DFT results

Q: What does LDA give for trigonal AlNaTe2 (space group P-3m1)?
A: The average volume per atom is 25.7 Å^3/atom.

Q: What does PBEsol give for trigonal TlInF6 (space group P-3)?
A: The average volume per atom is 15.3 Å^3/atom.

Q: What does rev-vdW-DF2 give for orthorhombic VTe3 (space group Cmcm) (at 2 GPa)?
A: The average volume per atom is 23.6 Å^3/atom.

Q: What does r2SCAN+rVV10 give for V2SSe3 (space group Pmn21) (+3% biaxial strain in the (001) plane)?
A: The average volume per atom is 20.6 Å^3/atom.

Task: estimate the rVV10 result for monoclinic C4O2Se4 (space group P21/c) (+0.75% biaxial strain in the (010) plane).
Answer: average volume per atom 19.0 Å^3/atom

Q: What does PET-MAD-S 1.6+D3(BJ) (machine-learned potential) give for hexagonal PbMgSSe (space group P-6m2) (+0.8% biaxial strain in the (0001) plane)?
A: The average volume per atom is 23.4 Å^3/atom.

Q: What does LDA give for monoclinic Al4Cu4NiCo (space group Cm) (at 1.5 GPa)?
A: The average volume per atom is 12.3 Å^3/atom.

Q: What does PBEsol give for GaAl4N2P3 (space group I-4m2) (+0.5% uniaxial strain along [001])?
A: The average volume per atom is 15.7 Å^3/atom.

Task: estimate the r2SCAN+D4 result for tetragonal ordered LaP0.5As0.5 (space group P4/mmm).
Answer: average volume per atom 28.6 Å^3/atom

Q: What does PBEsol give for tetragonal ordered CsZn0.5Cd0.5As (space group P-4m2)?
A: The average volume per atom is 29.2 Å^3/atom.

Task: estimate the PET-MAD-S 1.6 (machine-learned potential) result for cubic PbV12As3 (space group Fm-3).
Answer: average volume per atom 13.6 Å^3/atom

Q: What does r2SCAN give for cubic CdNi4Y (space group F-43m) (-1% biaxial strain in the (001) plane)?
A: The average volume per atom is 14.0 Å^3/atom.